DFT results

[HSE06 ΔSCF on r2SCAN+rVV10 geometries] monoclinic ZrO2(-111) hydroxylated to 4.5 bridged OH groups/nm², surface Zr atom (bonded to 6 O; 1.3 Å below the adsorbate-free surface's top heavy atom) beside the adsorbed product of the step OH* + aniline → NHPh* + H2O, coverage 0.75 × 10¹⁴ cm⁻² (remark: its lab check passed, but had no case like this; the product may have lower forms; less sure for a transition metal in a compound): Zr 3d5/2 BE shift from the substrate signal = 0.42 eV